DFT results

Compound  Symmetry  Functional  Remark  top zone-centre optical mode [1/cm]
ThCd2  P6/mmm  PBEsol  without LO-TO splitting  150